DFT results

* amorphous InGaZnO4 of low density (5.53 g/cm³), In atom (bonded to 5 O; to 6 O without the defect; 2.29 Å from the defect) at an O vacancy (charge 0; the missing O was bonded to 3 In; nearest metals In at 1.8 Å, In at 2.3 Å, In at 2.3 Å, Ga at 3.6 Å and Zn at 3.6 Å): HSE06 on r2SCAN geometries (remark: such values missed their lab check, which had only other elements; a learned potential made the glass) ¹¹⁵In NQCC (C_Q) 175 MHz
* amorphous 4:1:1 indium-gallium-zinc oxide, In atom (bonded to 5 O; 2.87 Å from the defect) at an O vacancy (charge 0; the missing O was bonded to 3 In; nearest metals In at 1.5 Å, In at 1.9 Å, In at 2.9 Å, In at 3.5 Å and In at 3.7 Å): DFT (r2SCAN) (remark: such values missed their lab check, which had only other elements; a learned potential made the glass; the structure isn't a minimum in HSE06) ¹¹⁵In NQCC (C_Q) 253 MHz, EFG asymmetry parameter η 0.38